Computed values

Compound & System & Theory & Remark & Result \\
\hline
OH/H-terminated Ge(100)-(2×1) (one of each per dimer, all OH on one side of the row) & etch step (*Ge)2(*GeH)Ge(OH) + HCl(g) → (*Ge)2(*GeH)GeCl + H2O(g) (HCl replacing OH), at the Ge that starts bonded to O at 1.80, Ge at 2.44, Ge at 2.45 and Ge at 2.52 Å, whose 1.80 Å bond breaks, 1.28 nm² cell & HSE06-D3(BJ)//r2SCAN+rVV10 & its k-points omit Γ, so the gap may be too wide; the saddle covers only a later part of the step & calculated HOMO–LUMO gap of the thin slab at the transition state, including surface states 1.64 eV \\
NH$_2$/H-terminated Si(100)-(2×1) (one of each per dimer, all NH$_2$ on one side of the row) & etch step (*Si)2(*SiH)Si(NH2) + H2O(g) + H2O(g) → (*Si)(*SiH)Si(NH2)(OH) + *SiH + H2O(g) (H2O breaking the Si-Si back bond, with a second H2O as the proton's relay), supercell cross-section 1.18 nm² & HSE06-D3(BJ)//r2SCAN+rVV10 & its k-points omit Γ, so the gap may be too wide & calculated band gap of the thin slab before the reaction step, including surface states 1.96 eV; slab HOMO energy vs. vacuum before the reaction step -4.84 eV; slab conduction band minimum (CBM) including surface states, relative to vacuum, before reaction -2.87 eV; calculated HOMO–LUMO gap of the thin slab at the transition state, including surface states 1.67 eV; calculated E$_{LUMO}$ − E$_{HOMO}$ of the reacted thin slab (surface states counted, any gas product removed) 2.08 eV; slab HOMO energy vs. vacuum after reaction, with any gas-phase product removed -4.85 eV \\
α-cristobalite SiO$_2$(101) at a single-silanol coverage of 4.9 groups/nm² & etch step (*O)3Si(OCH3) + HF(g) + H2O(g) → (*O)3SiF + CH3OH(g) + H2O(g) (HF replacing OCH3, with H2O as the proton's relay), supercell cross-section 1.63 nm² & HSE06-D3(BJ)//r2SCAN+rVV10 & - & calculated band gap of the thin slab before the reaction step, including surface states 7.31 eV; slab HOMO energy vs. vacuum before the reaction step -8.57 eV; slab conduction band minimum (CBM) including surface states, relative to vacuum, before reaction -1.26 eV; calculated E$_{LUMO}$ − E$_{HOMO}$ of the reacted thin slab (surface states counted, any gas product removed) 7.66 eV; slab HOMO energy vs. vacuum after reaction, with any gas-phase product removed -9.13 eV; slab LUMO energy vs. vacuum after reaction, with any gas-phase product removed -1.47 eV \\
amorphous Si$_3$N$_4$ with NH$_2$ and NH surface densities of 4.3 and 4.3 nm⁻² & etch step (*N)3Si(NH2) + HF(g) → (*N)2SiF(NH2) + *NH (HF breaking the Si-N back bond, with a neighbouring group of the surface as the proton's relay), reaction site: Si, initial bonds to N: 1.72, 1.75, 1.77 and 1.77 Å, bond broken: 1.77 Å, cell area: 1.16 nm² & r2SCAN+rVV10 & one patch of a glass that a learned potential made; one site of one small amorphous model; the surface is metastable, as it has a lower form & calculated band gap of the thin slab before the reaction step, including surface states 3.74 eV \\